rhombohedral V₉O₈F₂ in R3̄m, No. 166 by r²SCAN+rVV10 => magnetic moment per atom 0.2 μB/atom
orthorhombic Ge₂SiO₆ in Pmc2₁, No. 26 by r²SCAN+rVV10 => signed distance to the hull of all other phases (positive above) 126 meV per atom
double perovskite Sr₂CoReO₆ by DFT-PBE => crystal density 6.88 g/cm3, cohesion energy 5.55 eV per atom
trigonal zinc tetrafluoroborate in P3̄, No. 147 by r²SCAN+rVV10 => incompressibility 26 GPa
monoclinic Mg₂Sb₂O₅ in C2/c, No. 15 by DFT-PBE => mean atomic volume 19 Å³ per atom
tetragonal TcNi₆Ga in P4/mmm, No. 123 by DFT-PBEsol => crystal density 9.71 g/cm3, electronic DOS g(EF) 1.10 per eV per atom
tetragonal MgMn₂N₂ in I4/mmm, No. 139 by DFT-r2SCAN => crystal density 4.79 g/cm3, cohesion energy 4.05 eV per atom, electronic DOS g(EF) 0.309 per eV per atom
monoclinic Sr₂LuAsO₆ in C2/m, No. 12 by DFT-r2SCAN => magnetic moment per atom 0.0 μB/atom
hexagonal cesium manganese bromide in P6₃/mmc, No. 194 by DFT-r2SCAN => ΔEf -1.6 eV per atom
monoclinic Lu₇Te₈I₅ in Cm, No. 8 by r²SCAN+D4 => crystal density 6.63 g/cm3, signed distance to the hull of all other phases (positive above) 19 meV per atom
trigonal Tl₃InCl₆ in P312, No. 149 by HSEsol => calculated energy band gap 3.1 eV
trigonal NaGdHgF₆ in P3, No. 143 by DFT-r2SCAN (remark: the magnetic order is undecided) => maximum local moment m_max 6.88 Bohr magnetons, saturation magnetisation μ_0M_s 0.72 T, energy change from FM to the most stable non-FM ordering 0.0 meV per magnetic atom
tetragonal FeCo in P4/nmm, No. 129 by DFT-r2SCAN => maximum local moment m_max 3.06 Bohr magnetons, saturation magnetisation μ_0M_s 2.41 T, modulus of the electron spin polarization P(EF) 22 %, energy change from FM to the most stable non-FM ordering 53 meV per magnetic atom; vs measured: FeCo (Pm-3m): ordered moment = 2.9 μB (for Fe, ordered alloy, neutron diffraction and magnetometer); FeCo (phase not stated): saturation magnetisation = 2.4 T (Permendur, nominal 50% Co 50% Fe)
ScZrGe2 in Amm2 by DFT-r2SCAN => crystal density 6.18 g/cm3, signed distance to the hull of all other phases (positive above) 3 meV per atom, cohesion energy 5.25 eV per atom, electronic DOS g(EF) 0.35 per eV per atom
trigonal Li₃Mn₂Cr₃Se₈ in P3̄m1, No. 164 by r²SCAN+rVV10 => crystal density 5.20 g/cm3, signed distance to the hull of all other phases (positive above) 26 meV per atom, cohesion energy 3.84 eV per atom
murdochite-type Mg₆MnO₈ by DFT-r2SCAN => magnetic moment per atom 0.0 μB/atom